GGA-PBEsol run on tetragonal Zr2RuHg (P4/mmm) finished: ΔHf = -0.4 eV per atom
GGA-PBEsol run on RuGe2 (Pnnm) finished: arithmetic mean of the Voigt and Reuss shear moduli = 69.68 GPa, Young's modulus (Voigt–Reuss–Hill average) = 171.4 GPa, isotropic Poisson ratio (VRH) = 0.230, vL (polycrystal) = 4.881 km s⁻¹, transverse acoustic velocity vT in polycrystalline form = 2.890 km s⁻¹, elastic Debye temperature θD = 375.6 K